According to r2SCAN+rVV10, Sc-doped rutile TiO2 with 2 Sc replacing Ti and 1 O vacancy per 8 formula units (min-energy config. found, (001) film, 0% biaxial strain, SG Imm2) (remark: not checked against measurements) has a strain energy relative to the stress-free cell of 0.0 meV per formula unit and a mean in-plane stress (positive if tensile) of 0.0 GPa. According to r2SCAN on r2SCAN+rVV10 geometries, an unsupported (001) nanosheet comprising 6 cationic layers of orthorhombic Pca21-Hf0.5Zr0.5O2 (polar c axis, alternating Hf and Zr planes, 3 H2O adsorbed on each surface per 26 Å² cell, surfaces labeled by the as-cut polarization) (remark: not checked against measurements; the film left that phase as it relaxed, and what it became depends on the search; some molecules are loosely bound and turn easily; sensitive to the arrangement of H) has a vacuum level at the polarization's positive face minus that at its negative face of 0.30 eV. According to rev-vdW-DF2, the reaction Al(dmap)I2* → AlI2* + dmap* on Al/Ni-terminated NiAl(110) (dmap: 1-dimethylamino-2-propoxide) (remark: the barrier may be far too high, as the path may not begin at the reactant's lowest pose; DFT didn't follow the whole path) has a Al-N distance in the transition state (breaking bond) of 3.23 Å, a magnitude of the transition state's imaginary frequency (rigid slab) of 75 cm-1, a net Bader charge on the adsorbate in the transition state of -0.56 e and a zero-point correction to the forward barrier of -0.04 eV. According to DD-r2SCAN, the vacancy–P complex (VSi–PSi) in beta-silicon nitride (lowest-energy configuration for each charge state) (remark: not checked against measurements) has a lowest principal value of the elastic dipole (positive if it expands the crystal) (charge -3, Fermi level at the valence band top) of -5.0 eV, a middle principal value of the elastic dipole (positive if it expands the crystal) (charge -3, Fermi level at the valence band top) of 5.8 eV and a highest principal value of the elastic dipole (positive if it expands the crystal) (charge -3, Fermi level at the valence band top) of 14.9 eV. At the HSE06//r2SCAN+rVV10 level, a rearranged form of fluorinated monoclinic HfO2(-111), with F, after replacing 0.8 O per nm² by 2 F each (1.31 nm² cell) (remark: a rebuilt layer, which a real surface needn't reach) shows a highest occupied level of the slab's upper half (relative to vacuum) of -11.26 eV and a lowest unoccupied level of the slab's upper half (relative to vacuum) of -4.13 eV. At the r2SCAN+rVV10 level, a Zr atom (bonded to 4 Cl, and to F and O of the surface) of intact adsorbed ZrCl4 on amorphous Al2O3 with a surface fluorine density of 7.2 nm⁻² (at a coverage of 0.90/nm²) (remark: one small patch, and a learned potential made the glass; the surface is metastable, as it has a lower form; a bond of the surface opens) shows a shortest bond length Zr-Cl of 2.31 Å, a longest bond length Zr-Cl of 2.57 Å, a bond length Zr-F (to the surface) of 2.14 Å, a bond length Zr-O (to the surface) of 2.50 Å and a height above the adsorbate-free surface's top heavy atom of 0.7 Å. At the r2SCAN+rVV10 on r2SCAN geometries level, an extra Al atom in amorphous hydrogenated SiC (SiC:H) containing 42% H (E_F halfway between the valence and conduction band edges) (remark: not checked against measurements; the glass is a bond-switching model; no lower charge was tried) shows a most stable charge state of 0.00 e. According to r2SCAN ΔSCF on r2SCAN+rVV10 geometries, a surface W atom (bonded to 10 W, and to Si of the adsorbate; level with the adsorbate-free surface's top heavy atom) beside intact adsorbed SiF4 on clean (110) surface of tungsten (at a coverage of 0.88/nm²) (remark: its lab check passed, but had no case like this; partly dissociated, with a bond stretched by over 18%; at best metastable, as a reacted form is lower) has a core-level W 4f7/2 binding energy (from the Fermi level, calibrated to one measured line) of 30.88 eV, a core-level W 4f7/2 binding-energy shift (relative to the substrate's own line) of -0.51 eV, an initial-state part of the W 4f7/2 shift (relative to the substrate's own line) of -0.40 eV and a final-state (screening) part of the W 4f7/2 shift (relative to the substrate's own line) of -0.11 eV. According to r2SCAN on r2SCAN+rVV10 geometries, a surface Ni atom (bonded to 4 Si, and to Mo of the adsorbate; 0.1 Å below the adsorbate-free surface's top heavy atom) beside reacted MoF6 (split into F4Mo (on Ni and Si) and 2 × F (on Si)) on clean NiSi(010) surface (indexed in Pnma with b as the shortest axis) (at a coverage of 0.89/nm²) (remark: the thin slab distorts; the surface is metastable, as it has a lower form; other products may be lower) has a Bader charge of Ni (ground state) of -0.31 e and a Bader charge of Ni (with the core hole, counting its charge) of 0.03 e. According to r2SCAN-D4/SMD//B3LYP-D4, Si-Si bond oxidation by H2O2 in water (silicon cluster model Si(SiH3)2(OH)-SiH3) (1 further explicit water, etchant at 1 mol/L, multistep oxidation) (remark: this method missed its lab check) has a Gibbs energy barrier at 25 °C (largest rise from the reactants or any minimum reached first) of 101.6 kJ/mol and a log10 of the Eyring rate per bond in s⁻¹ (25 °C, 1 mol/L of etchant) of -5.0. At the LDA on r2SCAN+rVV10 geometries level, the 180° domain boundary on (21-30) in wurtzite GaN (IDB* wall with one kink per 2.5 unit cells, moving by kink propagation, +3% biaxial strain in the basal plane) (remark: not checked against measurements) shows a wall energy of 327.3 mJ/m² and a barrier for the whole wall to move one step of 170.1 mJ/m². At the r²SCAN level, Mo-doped ZnO (P63mc, 6.25% of Zn sites substituted, 2.6×10²¹ cm⁻³) (periodic dopants in the neutral charge state, lattice vectors of the r2SCAN-relaxed undoped host, spin-orbit effects omitted) (remark: not checked against measurements) shows a magnetic moment per dopant of 2.93 μB, a magnetic moment on Mo of 2.31 μB and a magnetic moment on Mo's neighbors of 0.18 μB. At the r2SCAN+rVV10 level, an O atom (in H2O; bonded to 2 H, and to Rh of the surface) of reacted H2O2 (split into O (on Rh) and H2O (on Rh)) on bare Rh(111) (coverage 1.01 per nm²) (remark: other products may be lower) shows a bond length O-H of 0.97 Å, a bond length O-Rh (to the surface) of 2.25 Å and a height above the adsorbate-free surface's top heavy atom of 2.3 Å. At the r2SCAN+rVV10 level, wurtzite AlN with Ca on 16.7% of the cation sites and Si on 16.7% of the cation sites ((0001) film at +2% biaxial strain, one quasi-random Al32Ca8Si8N48 cell, single domain) (remark: this method missed its lab check) shows a piezoelectric constant d33,f of a clamped film (along its normal) of 5.56 pm/V. According to LAK on r2SCAN geometries, a Zn atom (bonded to 4 O; 3.63 Å from the defect) at an O vacancy (charge 0; the missing O was bonded to 1 In, 1 Ga and 2 Zn; nearest metals Ga at 1.8 Å, Zn at 1.9 Å, Zn at 2.4 Å, In at 2.5 Å and In at 3.4 Å) in amorphous In-Ga-Zn oxide (In:Ga:Zn = 3:1:2) (remark: such values missed their lab check; a learned potential made the glass) has a quadrupole coupling C_Q of ⁶⁷Zn of -4.8 MHz. At the r2SCAN+rVV10 level, N adsorbed on clean Cu(111), coverage 1.5 nm⁻² (cell area 0.66 nm²) shows a mean Bader charge (added N bonded to 3 Cu, in an fcc hollow) of -0.97 e and a mean N-Cu bond length (added N bonded to 3 Cu, in an fcc hollow) of 1.817 Å. According to r²SCAN, 3C-SiC (space group F-43m) doped with 1.5×10²¹ cm⁻³ As occupying 3.12% of the C sites (periodic dopants in the neutral charge state, lattice vectors of the r2SCAN-relaxed undoped host, spin-orbit effects omitted) (remark: not checked against measurements) has a calculated band gap of the undoped host of 1.720 eV. According to rev-vdW-DF2, the splitting of surface-bound SiBr2N(CH3)2 into surface-bound N(CH3)2 and SiBr2 on the Si-terminated (210) face of TiSi (b shortest, a longest) has a N-Si distance in the transition state (breaking bond) of 2.97 Å, a magnitude of the transition state's imaginary frequency (rigid slab) of 49 cm-1, a net Bader charge on the adsorbate in the transition state of -0.84 e and a zero-point correction to the forward barrier of -0.02 eV. At the HSE06-D3(BJ)//r2SCAN+rVV10 level, the etch step (*Ge)GeCl3 → *GeCl + GeCl2(g) (GeCl2 leaving; once the site has reacted with 2 Cl2) on Si0.5Ge0.5(100)-(2×1) with one Cl per dimer atom (Ge centre initially coordinated by Cl at 2.17, 2.17 and 2.18 Å and by Ge at 2.57 Å, 1.22 nm² supercell) (remark: not checked against measurements; includes the strain of a crowded layer; one random arrangement of the alloy) shows a reaction energy (to the adsorbed products, before desorption) of -0.18 eV. At the HSE06 on r2SCAN geometries level, an In atom (bonded to 5 O; 3.90 Å from the defect) at an O vacancy (charge +2; the missing O was bonded to 2 In, 1 Ga and 1 Zn; nearest metals Ga at 2.0 Å, Zn at 2.0 Å, In at 2.2 Å, In at 2.7 Å and In at 2.8 Å) in amorphous InGaZnO4 of low density (5.53 g/cm³) (remark: such values missed their lab check, which had only other elements; a learned potential made the glass) shows a quadrupole coupling C_Q of ¹¹⁵In of 293 MHz. According to r2SCAN+rVV10 + spin-orbit coupling, Ge adsorbed on free-standing single-layer 2H-WSe2 (remark: such values missed their lab check) has a transition level above valence band (+2/+1) of -0.46 eV, a transition level below conduction band (+2/+1) of 1.88 eV, a transition level relative to the vacuum level (+2/+1) of -5.55 eV, a transition level above valence band (+1/0) of 0.18 eV, a transition level below conduction band (+1/0) of 1.23 eV and a transition level relative to the vacuum level (+1/0) of -4.91 eV. According to PBEsol on r2SCAN+rVV10 geometries, a B1-MgO/B1-BeO (110) superlattice (alternating 1 and 1 cation layers, zero stress, space group P21, pseudocubic axes with a ≤ b) (remark: this method missed its lab check; the rock-salt cell is probably only metastable) has an optical permittivity along a of 3.07, an optical permittivity along b of 3.01 and an optical permittivity along c of 3.10. At the RPBE ΔSCF on r2SCAN+rVV10 geometries level, a surface Ru atom (bonded to 9 Ru, and to O of the adsorbate; 1.2 Å below the adsorbate-free surface's top heavy atom) beside intact adsorbed EtOH on Ru(0001), with a quarter layer of O in hcp hollows (2×2) (coverage 0.99 per nm²) shows a core-level Ru 3d5/2 binding energy (from the Fermi level, calibrated to one measured line) of 279.72 eV and a core-level Ru 3d5/2 binding-energy shift (relative to the substrate's own line) of -0.27 eV. According to ωB97M-V//ωB97X-D3(BJ), the formation of the CH3⁺/O⁻ ion pair in electron collisions with free OCH3 molecules (parent molecule: methoxy radical) (remark: not checked against measurements) has a thermochemical threshold energy at 0 K of 12.20 eV. At the r²SCAN level, the vacancy–vacancy complex (VO–VHf) in zircon-type hafnium silicate (q = -2) shows a Bader charge of O (one atom 2.2 Å from the defect's centre) of -1.44 e, a Bader charge of O (one atom 2.4 Å from the defect's centre) of -1.45 e, a Bader charge of O (one atom 2.5 Å from the defect's centre) of -1.45 e, a Bader charge of O (mean over 2 atoms 2.6 Å from the defect's centre) of -1.46 e, a Bader charge of Hf (one atom 2.9 Å from the defect's centre) of 2.71 e and a Bader charge of Si (one atom 3.0 Å from the defect's centre) of 3.20 e. According to transition-state theory on r2SCAN+rVV10, HfCl4 adsorbed on a full inhibitor layer of trimethoxy(propyl)silane (bound by Si(nPr)(OMe)3 → SiC5H13O2* + CH2O* + ½ H2; 2.0 per nm²) on bare Mo(110) (1.54 nm² cell, gas at 10 Pa) (remark: not checked against measurements; it binds more strongly between the inhibitors; with estimated vibrations) has a log10 of the equilibrium fractional coverage by the intact molecule, ignoring reactions (250 °C) of -8.7. According to r2SCAN-D4//ωB97X-D3(BJ), gaseous Ni(SiH2Cl)(tmeda)Cl (tmeda: tetramethylethylenediamine) has an energy of the triplet relative to the singlet of 29.6 kJ/mol. According to rev-vdW-DF2, atomic Cl adsorbed on Al-terminated θ-CuAl2(001) precovered with 15.7 Al per nm² (A = 1.46 nm²) (remark: the surface itself rearranges) has a net Bader charge on the adsorbate of -0.82 e, a work function change on adsorption of 0.39 eV and a highest harmonic wavenumber of the adsorbate of 307 cm-1. According to scalar-relativistic CCSD(T), a single gas-phase pair of neutral Xe and Os atoms (spin treatment: unrestricted, state: lowest found) (remark: less sure, as one determinant describes the pair poorly; unlike r2SCAN's) has a net number of unpaired spins (2.2 Å apart) of 2. At the r2SCAN ΔSCF on HSE06 geometries level, an O atom (bonded to 1 H at 1.00 Å, 1 Zn at 2.11 Å and 2 In at 2.17 to 2.21 Å; bonded to the added H; 7.3 Å into the amorphous In3GaZn2O8 from the interface) at an O vacancy with added 2 H (charge +2; 6.0 Å into the amorphous In3GaZn2O8 from the interface) in a stack of amorphous Al2O3 on amorphous In3GaZn2O8 (remark: atoms' shifts narrowly missed their lab check; one small model of the interface; includes a wider rearrangement of the stack; the passivant doesn't stay bonded at the defect) shows a core-level O 1s binding-energy shift (relative to the mean line inside the amorphous In3GaZn2O8 without the defect) of 1.73 eV. At the LC-ωPBE-D3(BJ)/SMD//B3LYP-D4 level, Si–Ge bond oxidation by peracetic acid in water (SiH2F–GeH3 cluster model of SiGe) (extra explicit H2O: 3, etchant: 1 mol/L, reaction type: multistep oxidation) (remark: this method missed its lab check) shows a Gibbs energy of the reactant complex relative to the separated reactants (25 °C) of 24.7 kJ/mol, a Gibbs energy of the intermediate relative to the separated reactants (adduct, 25 °C) of 38.2 kJ/mol, a Gibbs energy of the second transition state relative to the separated reactants (Si-O forms, Ge-O forms, Si-Ge breaks and O-O breaks, 25 °C) of 90.3 kJ/mol and a Gibbs energy of the product complex relative to the separated reactants (25 °C) of -443.8 kJ/mol. At the PBEsol level, antipolar orthorhombic Pbca ZrO2 with a lithium cation fraction of 6.25% and a compensating oxygen-vacancy concentration of 4.69% of O sites (zero pressure, one Zr30Li2O61 SQS) (remark: not checked against measurements) shows a calculated band gap (counting any defect levels) of 3.69 eV.